magnesium molybdate (C2/c), two-dimensional (2D) nanosheet, 1 layer thick | LDA | ionisation energy: 8.11 eV
(010)-oriented NbCoAl surface (Pnma), 5.8 Å thin film | PBEsol | work function: 4.63 eV
D022 Pd3In, Ni at the In position (Ni_In), 1-in-8 replacement | HSE06 (remark: doubtful) | substitution energy E_sub: 2.13 eV
(11-20)-oriented Ge3SeTe2 surface (P3m1), 8.2 Å thin film | LAK | ionisation energy: 4.90 eV
Hf3Zn2In (P4/mmm) | vdW-DF2 | mean atomic volume: 20.6 A^3/atom
(10-10)-oriented Mn3Rh2Pt surface (P-3m1), 3.7 Å thin film | HSE06 | theoretical E_g: 0.00 eV
(100)-oriented PdAl3 surface (Pnma), 16.8 Å thin film | HSE06 | theoretical E_g: 0.00 eV
Cd5ZnS5Se (R3), Te at the S position (Te_S) (site 3 of 3), 1-in-10 replacement | PBEsol | theoretical largest energy gap near the Fermi level: 0.723 eV | theoretical ε(lowest unoccupied) − ε(highest occupied): 0.723 eV